Simulation summary

H2Li2MgN2 (Pbcn) was studied in DFT-r2SCAN, where its electron mass parallel to the c-axis equals 0.37 m_0, its effective mass of electrons along the crystallographic a axis equals 0.41 m_0 and its electron effective mass along [010] equals 0.47 m_0. MgAsS2Br (C2/m) was studied in r2SCAN+rVV10, where its electron effective mass along [010] equals 0.17 m_0, its electron effective mass m_e* at 23° to [101] equals 1.9 m_0 and its electron effective mass m_e* at 8° to [10−1] equals 6.0 m_0. Within r2SCAN+rVV10, BaP2 (C2/m) is found to have a conduction-band effective mass at 12° from the c axis of 0.33 m_0, an electron effective mass along [010] of 0.80 m_0 and an electron effective mass m* along a direction tilted 12° from the reciprocal axis a* of 1.8 m_0. CaNb2O7Tl2 (C2/m) was studied in r2SCAN+rVV10, where its effective mass of electrons along the crystallographic a axis equals 0.38 m_0 and its electron effective mass along [010] equals 0.43 m_0. Cl8Hg2MnTl (P-1) was studied in r2SCAN+U+rVV10, where its electron effective mass m_e* at 5° to [101] equals 5.5 m_0 and its electron effective mass m_e* at 23° to [110] equals 11 m_0. MgSe (P63/m) was studied in r2SCAN+rVV10, where its in-plane (ab) electron effective mass equals 0.30 m_0 and its electron mass parallel to the c-axis equals 0.26 m_0. PbFe3(CO3)4 (C2) was studied in r2SCAN+U, where its conduction-band effective mass at 8° from the c axis equals 3.8 m_0, its electron effective mass along [010] equals 4.1 m_0 and its electron effective mass m* along a direction tilted 8° from the reciprocal axis a* equals 9.3 m_0. C16H15ClN2O2S (P-1) was studied in r2SCAN+rVV10, where its electron effective mass m_e* at 21° to [011] equals 9.1 m_0 and its electron effective mass m_e* at 9° to [01−1] equals 14 m_0. C13H9N3O6S4 (P-1) was studied in r2SCAN+rVV10, where its electron effective mass at 4° from the normal to the ab plane equals 15 m_0 and its electron effective mass m_e* at 9° to [1−10] equals 20 m_0. Bi2FeHf2Pd (I-42d) was studied in DFT-r2SCAN, where its in-plane (ab) electron effective mass equals 0.44 m_0 and its electron mass parallel to the c-axis equals 0.43 m_0. K2NaH2IO6·4H2O (P-1) was studied in r2SCAN+rVV10, where its electron effective mass m_e* at 12° to [011] equals 0.76 m_0, its electron effective mass m* along a direction tilted 15° from the reciprocal axis a* equals 0.88 m_0 and its electron effective mass m_e* (21° off the b-axis) equals 0.95 m_0. Sr3AlO4F (I4/mcm) was studied in DFT-r2SCAN, where its in-plane (ab) electron effective mass equals 0.43 m_0 and its electron mass parallel to the c-axis equals 0.43 m_0.